Computed values

Compound & System & Functional & Remark & Ionization energy [eV] \\
\hline
WSeTe & 2D form, under an in-plane biaxial strain of +1.2% & rev-vdW-DF2 & doubtful & 5.45 \\
SbNbC₂ & 2D form, keeping the SbVC₂ lattice & rev-vdW-DF2 & doubtful & 6.31 \\
CdSn₃O₄ & 2D form & r²SCAN & doubtful & 4.66 \\
Ti₂Sn₂TeS₃Se₄ & 2D form, keeping the Hf₂Sn₂TeS₃Se₄ lattice & GGA-PBEsol & doubtful & 5.84 \\